Simulation summary

Within r²SCAN+rVV10, Ta3W3Ru2 in No. 71 is found to have a D(E) averaged from about 0.2 eV below to about 0.2 eV above E_F of 0.964 states/eV per atom.
Mo2CrTaN4 in No. 164 was studied in r²SCAN+rVV10, where its E_f equals -0.70 eV atom⁻¹.